DFT results

Compound & System & Functional & Remark & Total electron-impact ionization cross section at 8 eV [Å²] & Total electron-impact ionization cross section at 10 eV [Å²] & Total electron-impact ionization cross section at 12 eV [Å²] & Total electron-impact ionization cross section at 15 eV [Å²] & Total electron-impact ionization cross section at 20 eV [Å²] & Total electron-impact ionization cross section at 30 eV [Å²] \\
\hline
gaseous Ni(CO)3(CNMe) & name: tricarbonyl(methyl isocyanide)nickel & binary-encounter-Bethe (BEB) theory on Hartree-Fock orbitals with an ωB97M-V threshold & not checked against measurements; its ionization threshold is unsure; Hartree-Fock's electronic state may differ from DFT's & 0.0403 & 0.227 & 0.560 & 1.25 & 3.47 & 8.51 \\
gaseous Ir(C5Me5) & name: (pentamethylcyclopentadienyl)iridium & binary-encounter-Bethe (BEB) theory on Hartree-Fock orbitals with an ωB97M-V threshold & not checked against measurements; Hartree-Fock's electronic state may differ from DFT's; a ground state's spin is unsure & 0.868 & 1.91 & 3.46 & 6.06 & 12.3 & 21.4 \\
gaseous TiF(NH2) & name: amidofluorotitanium & binary-encounter-Bethe (BEB) theory on Hartree-Fock orbitals with an ωB97M-V threshold & not checked against measurements; Hartree-Fock's electronic state may differ from DFT's & 0.0982 & 0.337 & 0.695 & 1.34 & 2.70 & 4.71 \\
gaseous ReBr & name: rhenium monobromide & binary-encounter-Bethe (BEB) theory on Hartree-Fock orbitals with an ωB97M-V threshold & not checked against measurements; Hartree-Fock's electronic state may differ from DFT's; a ground state's spin is unsure & 0.0165 & 0.338 & 1.08 & 2.75 & 5.21 & 7.89 \\
gaseous RuEt(CO) & name: carbonyl(ethyl)ruthenium & binary-encounter-Bethe (BEB) theory on Hartree-Fock orbitals with an ωB97M-V threshold & not checked against measurements; Hartree-Fock's electronic state may differ from DFT's & 0.0673 & 0.427 & 1.39 & 2.85 & 5.72 & 10.0 \\
gaseous Ti(NH2)(NMe2) & name: amido(dimethylamido)titanium & binary-encounter-Bethe (BEB) theory on Hartree-Fock orbitals with an ωB97M-V threshold & not checked against measurements; Hartree-Fock's electronic state may differ from DFT's; a structure keeps a stray imaginary mode & 0.334 & 0.807 & 1.63 & 3.09 & 6.07 & 10.3 \\
gaseous Ni(C2H4)(CO)2 & name: dicarbonyl(ethylene)nickel & binary-encounter-Bethe (BEB) theory on Hartree-Fock orbitals with an ωB97M-V threshold & not checked against measurements; its ionization threshold is unsure; Hartree-Fock's electronic state may differ from DFT's & 0.00822 & 0.177 & 0.490 & 1.25 & 3.08 & 6.94 \\
gaseous NbS & name: niobium monosulfide & binary-encounter-Bethe (BEB) theory on Hartree-Fock orbitals with an ωB97M-V threshold & not checked against measurements; Hartree-Fock's electronic state may differ from DFT's & 0.189 & 0.879 & 2.44 & 4.56 & 6.97 & 9.39 \\